Computed values

Crystal  System  Theory  Remark  Result
C on O's site with added H near the interface of amorphous Al2O3 on β-Ga2O3(-201)  3.4 Å into the β-Ga2O3 from interface 1  HISS  one site in one model; includes a wider rearrangement of the stack; an unsure charge correction; its depth differs with its charge; the passivant doesn't stay bonded at the defect; not checked against measurements  passivation reaction energy (negative if exothermic) exchanging atoms with H2 molecules (Fermi level at mid-gap of β-Ga2O3) -0.49 eV
C_O + H near the interface of amorphous HfO2 on amorphous InGaZn4O7  at a depth of 3.7 Å in amorphous InGaZn4O7 from interface 1  DFT (r2SCAN)  one site in one model; includes a wider rearrangement of the stack; an unsure charge correction; the passivant doesn't stay bonded at the defect; not checked against measurements  ΔE_pass relative to H2 molecules, EF at mid-gap of a-InGaZn4O7 (negative = exothermic) -1.21 eV